With hybrid DFT (HSE06), we obtain for an oxygen vacancy (V_O) in triclinic SnTiCa₂Si₂O₁₀ (space group P-1, no. 2) (crystallographic site 2i, (x, y, z) = (0.27, 0.39, 0.6)) (remark: further charges may be stable) a transition level (+2/0) above Ev of 3.69 eV and a transition level (+2/0) below Ec of 1.36 eV.
With DFT (r2SCAN), we obtain for F on O's site next to N on O's site in β-Ga2O3 (space group C2/m) a double donor level (+2/+1) above Ev of 0.14 eV and a donor level (+1/0) above Ev of 1.06 eV.
Calculations on a (110)-oriented surface of triclinic Ag₃SbF₁₂ (space group P-1, no. 2) (F-terminated, with F and 2 F beneath) with DFT (r2SCAN) yield a tensile surface stress τ averaged over in-plane directions of 0.2 N/m.
Calculations on a (01-15)-oriented surface of rhombohedral Al₃FeZn₂O₈ (space group R-3m, no. 166) (terminated by a half-occupied layer of Al, with 2 O beneath, from the bulk band edges) with hybrid DFT (HSE06) yield an ionization energy of 7.44 eV.
Calculations on a (10-1)-oriented surface of monoclinic Bi₂Sc₃Te (space group C2/m, no. 12) (Bi2Sc3Te-terminated, with Bi2Sc3Te beneath) with r²SCAN+rVV10 yield a tensile surface stress τ averaged over in-plane directions of 1.5 N/m.
Calculations on a calcium vacancy (V_Ca) in orthorhombic MgCa₄Si₂N₆ (space group Fddd, no. 70) (Wyckoff site 16g, x = 0.12, y = 0.12, z = 0.47, growth conditions minimizing the defect's E_form) with r²SCAN with HSE06 band edges (remark: further charges may be stable) yield an E_f(q = -1, EF = E_VBM) of 4.89 eV and an E_f(q = -2, EF = E_VBM) of 5.50 eV.
With DFT (r2SCAN), we obtain for a pair made of an aluminum vacancy and zinc substituting for aluminum (V_Al–Zn_Al) in AlN (remark: Zn_Al–v_Al(-4) may not be converged; Zn_Al–v_Al can rearrange into a lower defect; v_Al can rearrange into a lower defect) an association energy (Zn_Al′ + V_Al′′′ → (Zn_Al-V_Al)′′′′, > 0 is attractive) of -1.45 eV.
With r²SCAN with HSE06 band edges, we obtain for a zinc vacancy (V_Zn) in ZnO (at the allowed chemical potentials that minimize its formation energy) (remark: further charges may be stable) an E_f(q = -2, EF = E_VBM) of 6.61 eV.